First-principles data

## ScCrO4 [I41/amd]
PBEsol+DMFT results
largest long-lived d-shell local moment in the paramagnetic state: 0.977 μB
maximum equal-time d-shell moment: 1.831 μB

## intermetallic Co₃CuAl₄ [P4/mmm, no. 123], (110) surface plane, 6.0 Å film
BEEF-vdW results
remark: doubtful: it includes the strain energy of another functional's geometry
surface energy σ: 2.00 J m⁻²

## Zn4S3Te [R3m]
HSE06 results
a-axis length: 3.965 angstrom
lattice parameter c: 38.92 angstrom
crystal density: 4.563 g cm⁻³
⟨d_NN⟩: 2.378 angstrom
shortest nearest-neighbor distance: 2.328 angstrom

## InGaWO₆ (indium gallium tungsten oxide) [P4̄2₁m, no. 113], (100) surface plane, 9.4 Å film
PBEsol results
surface energy σ: 0.94 J m⁻²

## Ti₂IrO₅ (titanium iridium oxide) [C2/m, no. 12]
PBEsol results
N(E) within ~0.4 eV of E_F: 0.316 states/eV per atom
spin polarisation near the Fermi level: 2.69 %
largest atomic spin magnetic moment: 0.135 μB

## F2 Ge1 [P2₁2₁2₁, no. 19]
DSH results
calculated largest E_g near the Fermi energy: 6.663 eV
calculated E_gap (HOMO-LUMO): 6.663 eV

## Ta5S8 [C2/m]
r2SCAN-L results
N(E) within ~0.4 eV of E_F: 0.346 states/eV per atom

## YAgSnTe3 [P21/m]
HSE06 results
calculated energy band gap: 1.23 eV

## In2S3 [R-3c], Ti substituting for In, 1 in 16
HSE06 results
remark: doubtful
calculated largest E_g near the Fermi energy: 0.934 eV
observed: undoped In2S3 (I41/amd): band gap = 2.1 eV

## PtNi4Cu4 [I4/mmm], (100) surface, 11.4 Å film
PBEsol results
⟨d_NN⟩: 2.458 angstrom
separation of the film's two opposite outermost atomic planes: 9.960 angstrom
shortest nearest-neighbor distance: 2.443 angstrom

## intermetallic MgLaNi₄ [F4̄3m, no. 216], neutral antisite Mg on the Ni sublattice (Mg_Ni), 24-atom cell
AM05 results
N(E) within ~0.4 eV of E_F: 0.780 states/eV per atom

## Hf₄TiN₅ (hafnium titanium nitride) [I4/m, no. 87], (001) surface plane, 8.9 Å film
HSE06 results
calculated energy band gap: 0.00 eV